Simulation summary

| Crystal | Space group | Functional | Remark | Excess enthalpy over a mechanical mixture of Imm2 Al<sub>2</sub>SSe<sub>2</sub> and Imm2 Al<sub>2</sub>OSe<sub>2</sub> [meV atom⁻¹] |
|---|---|---|---|---|
| orthorhombic Al<sub>6</sub>S<sub>2</sub>OSe<sub>6</sub> | Imm2, #44 | LAK | doubtful: it includes the strain energy of another functional's geometry | 0.981 |